Formula, Space group, System, Functional, Remark, Result
NbSnS3Se, P3m1, "Sb substituting for Sn (next to 6 S), 1 in 6", r2SCAN+rVV10, -, substitution energy E_sub 1.29 eV
cubic ScCoCuIn, F-43m, "neutral vacant indium site (VIn), 32-atom cell, from the pure elements", BEEF-vdW, doubtful: it includes the strain energy of another functional's geometry, energy of formation 2.32 eV